First-principles data

PET-OMat-S (machine-learned potential) predicts that Cs3KH4 (space group Cmmm) has a Debye temperature (elastic) of 165.2 K.